Simulation summary

Within N12, tetragonal ordered Sc₀.₅Al₀.₅N (space group P4/mmm) is found to have a computed smallest direct gap of 0.588 eV. Within HSE06 hybrid DFT, monoclinic Zr₃N₄ (space group C2/m) is found to have a computed smallest direct gap of 1.754 eV. Measurements on Zr3N4 (cubic (c-Zr3N4), I-43d) find a band gap of 1.6 eV. Within HSE06 hybrid DFT, tetragonal Al₄NPAs₂ (space group P-42m) is found to have a computed smallest direct gap of 0.689 eV. trigonal FrK₂F₃ (space group P-3m1) (uniaxially strained by +2.4% along [0001], zero transverse strain) was studied in HSE06 hybrid DFT, where its computed smallest direct gap equals 7.064 eV, its energy relative to the unstrained cell equals 1.682 meV/atom and its uniaxial stress, positive in tension equals 0.986 GPa. Within DFT (PBEsol), monoclinic In₃GaP₃As (space group Cm) is found to have a computed smallest direct gap of 0.308 eV. Within DD-PBE0+SOC, orthorhombic CaIn₂O₄ (space group Cmcm) (using the CaSc₂O₄ cell parameters) is found to have a computed smallest direct gap of 4.480 eV. Measurements on unstrained CaIn2O4 (Pnma) find a band gap of 3.2 eV (powder, approximate, RuO2-loaded photocatalyst). Within DD-PBE0, ZnO (sheared by +3% between the [0001] and [11-20] axes) is found to have a computed smallest direct gap of 2.398 eV. In experiments on unstrained ZnO (wurtzite, P63mc), the band gap is 3.2 eV. InAl3P2Sb2 (space group Cm) (+2% biaxial strain in the (001) plane, other dimensions held) was studied in r2SCAN meta-GGA, where its computed smallest direct gap equals 1.354 eV. tetragonal KMg₄SbBi₂ (space group P4/mmm) was studied in DFT-LDA, where its computed smallest direct gap equals 0.650 eV. Ag2TiSeTe2 (space group Cmc21) (on the lattice of Ag2SnSeTe2) was studied in HSE06 hybrid DFT, where its computed smallest direct gap equals 1.060 eV. chalcopyrite CuGaS₂ (space group I-42d) (uniaxial [110] strain of -3%) was studied in HSE06 hybrid DFT, where its computed smallest direct gap equals 2.201 eV, its energy relative to the unstrained cell equals 5.538 meV/atom and its uniaxial stress, positive in tension equals -3.119 GPa. As measured, unstrained CuGaS2 (chalcopyrite, I-42d) has a band gap of 2.38 eV (298 K). Within HSE06 hybrid DFT, monoclinic CuAg₂C₃N₃S₃ (space group Cm) ((001) biaxial strain, ε = +3.6%) is found to have a computed smallest direct gap of 3.429 eV, an energy relative to the unstrained cell of 6.762 meV/atom and a mean in-plane stress, positive in tension of 1.297 GPa. Within DSH, trigonal In₃Al₃Sb₂As₄ (space group P3m1) ((11-20) in-plane biaxial strain of -3%, no out-of-plane cell relaxation) is found to have a computed smallest direct gap of 1.238 eV. ScYN2 (space group P-3m1) was studied in HSE06 hybrid DFT, where its computed smallest direct gap equals 1.657 eV. Within HSE06 hybrid DFT, monoclinic Cs₂Al₂P₂S (space group C2/m) ((001) biaxial strain, ε = -1%) is found to have a computed smallest direct gap of 2.801 eV, an energy relative to the unstrained cell of 1.459 meV/atom and a mean in-plane stress, positive in tension of -0.853 GPa. Within DSH, rhombohedral CdSb₂PbO₆ (space group R3) is found to have a computed smallest direct gap of 3.455 eV.